Computed values

At the GGA-PBEsol level, vacancy-assisted diffusion of substitutional copper on platinum sites in fcc Pt (path: the lowest for long-range travel) shows a diffusion energy barrier of 1.35 eV.

According to r²SCAN, interstitial aluminum (Al_i) in ReAl6 in Cmcm (remark: this method missed its lab check on diffusion in compounds) has a migration energy along a of 0.65 eV, an Ea for diffusion ∥ a, including the formation energy, stoichiometric material at 300 °C of 1.94 eV, an activation energy for migration along [010] of 0.65 eV, a b-axis diffusion activation energy, E_f + Em, stoichiometric crystal at 300 °C of 1.94 eV, a migration energy along the c axis of 0.49 eV and an Ea of diffusion along [001], formation energy included, stoichiometric material at 300 °C of 1.78 eV.

At the HSE level, Hf migration by the interstitial mechanism in hexagonal La2O3 in P-3m1 (path: the lowest for long-range travel within one plane, charge +4) (remark: not checked against measurements) shows a diffusion energy barrier of 1.57 eV, a migration volume (positive if pressure raises the barrier) of 6.1 Å³, a biaxial strain sensitivity of the activation energy for migration, (001) plane, tension positive of -76 meV/%, a (∂Em/∂ε)_min over orientations, uniaxial stress along [100], tension positive of -78 meV/% and a max. dE_m/dε over orientations (uniaxial stress ∥ [100], tensile ε > 0) of 38 meV/%.

At the HSE level, Ti_i migration in monoclinic ZrO2 in P21/c (path: the lowest for long-range travel along one line, charge +4) (remark: not checked against measurements) shows a diffusion energy barrier of 2.18 eV.

At the r²SCAN level, Sn_i migration in AlTiN2 in I41/amd (atomically ordered alloy) (remark: not checked against measurements; a lower, disordered structure isn't counted) shows an activation energy for migration in three dimensions of 1.83 eV, a formation energy of the highest transition state for Sn migration, referenced to bulk Sn of 16.44 eV, an E_int − E_min, with E_int for the true interstitial and E_min for the lowest-energy form, on a host site of 1.11 eV and a direct interstitial hopping barrier (no intermediate substitutional configuration) of 1.06 eV.

According to r²SCAN, vacancy-assisted diffusion of substitutional phosphorus on silicon sites in fluorite-type NiSi2 (path: the lowest for long-range travel) (remark: not checked against measurements) has a diffusion energy barrier of 1.45 eV, a migration volume (positive if pressure raises the barrier) of 3.0 Å³, a biaxial strain sensitivity of the activation energy for migration, (001) plane, tension positive, signed minimum over orientations of -39 meV/%, a rate of change of the diffusion barrier with equibiaxial tensile strain in the (001) plane, highest value over orientations of 14 meV/%, a (∂Em/∂ε)_min over orientations, uniaxial stress along [100], tension positive of -25 meV/% and a max. dE_m/dε over orientations (uniaxial stress ∥ [100], tensile ε > 0) of 7 meV/%.

According to HSE, Li_i migration in zinc-blende GaP (path: the lowest for long-range travel, charge +1) (remark: not checked against measurements) has a diffusion energy barrier of 0.65 eV, a migration volume (positive if pressure raises the barrier) of 2.0 Å³, a biaxial strain sensitivity of the activation energy for migration, (001) plane, tension positive of -13 meV/%, a (∂Em/∂ε)_min over orientations, uniaxial stress along [110], tension positive of -17 meV/% and a max. dE_m/dε over orientations (uniaxial stress ∥ [110], tensile ε > 0) of 4 meV/%.

According to HSE, Ca migration by the interstitial mechanism in diamond cubic Si in Fd-3m (path: the lowest for long-range travel, charge +2) has a diffusion energy barrier of 1.66 eV.

According to r²SCAN, diffusion of the Al self-interstitial in bulk RuAl (remark: this method missed its lab check; the defect's lowest form includes an antisite, and might come apart; a path might leave an antisite behind) has an energy barrier for migration of 0.54 eV.

At the GGA-PBEsol level, Co migration by the vacancy mechanism in Au in Fm-3m (path: the lowest for long-range travel, on Au's site, paired with a vacancy of Au) shows a diffusion energy barrier of 0.89 eV.

At the HSE06 on r2SCAN geometries level, molybdenum vacancy hopping in MoP in P-6m2 (self-diffusion) (remark: not checked against measurements; a structure wasn't relaxed in its final electronic state; a saddle isn't fully relaxed; a hybrid on so coarse a k-mesh is unreliable in a metal; activation energies built on it missed their lab check) shows an activation energy for migration within the (001) plane of 3.91 eV.

According to GGA-PBEsol, S migration by the vacancy mechanism in rock-salt TiN in Fm-3m (path: the lowest for long-range travel, on N's site, paired with a vacancy of N) (remark: not checked against measurements) has a diffusion energy barrier of 3.61 eV.

At the r²SCAN level, intergranular diffusion of Rh_i along the (111)[1-10] symmetric tilt CSL boundary (Σ = 3) in the CsCl-type phase of RhAl (remark: not checked against measurements; the defect's lowest form includes an antisite, and might come apart) shows a diffusion barrier along [1-10] of 1.06 eV, a diffusion barrier along [11-2] of 1.06 eV, a lowest-direction migration energy relative to bulk of 0.51 eV and a migration barrier in the easiest direction minus the bulk's, plus the segregation energy of -5.08 eV.

At the r²SCAN level, vacancy-assisted sodium migration in Ta in Im-3m (substituting for Ta, as a complex with a vacant Ta site) (remark: not checked against measurements) shows an activation energy for migration in three dimensions of 0.84 eV, a highest saddle-point energy for solute jumps, relative to the most stable solute–vacancy pair of 0.17 eV and an impurity–vacancy binding energy (positive if attractive) of 0.53 eV.

At the GGA-PBEsol level, interstitial yttrium (Y_i) in YAl2 in Fd-3m (remark: the same calculation in r2SCAN missed its lab check on diffusion in compounds; its lowest form is Y on Al's site plus Al interstitial; a lower path may exist) shows a diffusion energy barrier of 1.37 eV, an activation enthalpy of diffusion, ΔHf + ΔHm, at stoichiometry and 300 °C of 5.97 eV and a diffusion barrier with the lowest metastable state along the pathway as the energy zero of 0.21 eV.

At the GGA-PBEsol level, B_i migration in MnP-type NiSi (path: the lowest for long-range travel along one line) (remark: not checked against measurements) shows a diffusion energy barrier of 1.02 eV.